MnCoPt2Ni2 [P2] by DFT (PBEsol) -> Co-site bond length averaged over the 12 nearest neighbours 2.570 Å
CoPt2Ni8 [C2/m] by DFT (PBEsol) -> Co-site bond length averaged over the 12 nearest neighbours 2.469 Å
MnFeCo3Ni3 [C2/m] by DFT (PBEsol) -> Co-site bond length averaged over the 12 nearest neighbours 2.464 Å
Pd6Co [C2/m] by r2SCAN meta-GGA -> Co-site bond length averaged over the 12 nearest neighbours 2.721 Å